First-principles data

## CaPtAs in I4₁md, r2SCAN-relaxed structure
LAK + Boltzmann transport with a constant relaxation time results
remark: the same calculation in r2SCAN missed its lab check on Hall coefficients for a constant mean free path; a component's sign depends on the scattering that is assumed; so anisotropic that a polycrystal's value can lie far from the mean
ordinary weak-field Hall coefficient at 295 K (negative if electron-like) (field along a): 5.30 ×10⁻¹⁰ m³/C
ordinary weak-field Hall coefficient at 295 K (negative if electron-like) (field along c): -0.414 ×10⁻¹⁰ m³/C
ordinary weak-field Hall coefficient at 295 K (negative if electron-like) (averaged over directions): 3.40 ×10⁻¹⁰ m³/C

## MoSi₂ in I4/mmm, freestanding 0.39-nm-thick (001)-oriented thin film, 3 atomic layers thick, terminated on each side by Si 1.29 Å above the next Mo plane before relaxation, current in the [110] direction at 300 K
RPBE on rescaled r²SCAN geometries results
remark: not checked against measurements; the relaxation wasn't fully converged; functionals differ widely on its moments
ballistic conductance per width (Fermi level shifted by -0.2 eV): 6.84 G₀/nm
ballistic conductance per width (Fermi level shifted by -0.1 eV): 7.26 G₀/nm
ballistic conductance per width (Fermi level shifted by +0.1 eV): 7.49 G₀/nm
ballistic conductance per width (Fermi level shifted by +0.2 eV): 6.54 G₀/nm